compound & space group & case & theory & result & measured \\
\hline
LiAlTcO4 & Imm2, no. 44 & - & r2SCAN & site magnetic moment (max.) 1.27 μB; net magnetization 0.00 T; energy of the lowest non-ferromagnetic order relative to the ferromagnetic state -207 meV per magnetic atom & - \\
Sr2(BH4)3F & Cmcm & - & r2SCAN & mass density 2.04 g/cm³; cohesion energy 3.55 eV atom⁻¹ & - \\
beta-CsPbBr3 & - & - & HSEsol & formation enthalpy -1.40 eV atom⁻¹ & - \\
chalcopyrite ZnGeN2 & - & - & r2SCANh & net magnetic moment μ 0.00 μB per atom & - \\
LaCrO4F & Pnma & - & BEEF-vdW & mass density 3.80 g/cm³ & - \\
NiBe2B2 & I4/mmm, no. 139 & - & r2SCAN & net magnetic moment μ 0.00 μB per atom & - \\
NO2 & P-1 & - & r2SCAN+D4 & formation enthalpy -0.13 eV atom⁻¹ & - \\
beta-Zr2N2S & - & - & r2SCAN & mass density 5.52 g/cm³; decomposition energy (negative if stable) -181 meV per atom; cohesion energy 6.77 eV atom⁻¹ & - \\
Cs2Pd3Se4 & Fmmm & - & r2SCAN+rVV10 & energy release (−ΔE) on reactive uptake of O2 2.95 eV per molecule; O2 uptake by weight in the first reaction step 7.1 % & - \\
K2BiTeO6 & Fm-3m, no. 225 & - & r2SCAN & formation enthalpy -1.40 eV atom⁻¹ & - \\
CrMnRuIn & F-43m, no. 216 & - & r2SCAN & net magnetic moment μ 0.05 μB per atom & - \\
Sr2Hf2Ta2O11 & P-1, no. 2 & - & HSE06 & theoretical E_gap 5.09 eV & - \\
MnAs2O4 & P21, no. 4 & - & PBE0 & E_g (PBE0) 5.50 eV & - \\
Zr4PtSi & P4/nbm, no. 125 & - & r2SCAN & mean atomic volume 20.0 Å^3/atom & - \\
NpRh3 & Pm-3m, no. 221 & - & PBE & net magnetic moment μ 0.36 μB per atom & - \\
Li2CrO4 & Ccce, no. 68 & spin-restricted & r2SCAN+rVV10 & mass density 2.85 g/cm³; cohesion energy 4.67 eV atom⁻¹ & Li2CrO4 (phenacite structure, R-3): density = 2.426 g/cm³ \\
Cs2CoCl4 & Pnma, no. 62 & - & r2SCAN & net magnetic moment μ 0.00 μB per atom & - \\
C3H4Se2 & P-1 & - & r2SCAN+rVV10 & mass density 2.62 g/cm³; decomposition energy (negative if stable) 345 meV per atom; cohesion energy 4.01 eV atom⁻¹ & - \\
LaRuRh2Ge2 & Cmmm & - & r2SCAN & formation enthalpy -0.76 eV atom⁻¹ & - \\
CsGeIBr2 & P4mm, no. 99 & - & r2SCAN+rVV10 & formation enthalpy -1.12 eV atom⁻¹ & - \\
NaAlGeSe4 & I-4, no. 82 & - & r2SCAN+rVV10 & net magnetic moment μ 0.00 μB per atom & - \\
RbAg2VS4 & I-42m, no. 121 & - & r2SCAN & formation enthalpy -0.78 eV atom⁻¹ & - \\
LiBaSF & P4/nmm, no. 129 & - & HSE06 & theoretical E_g^dir 4.62 eV & - \\
ZrOsP & Pnma, no. 62 & - & r2SCAN & net magnetic moment μ 0.00 μB per atom & - \\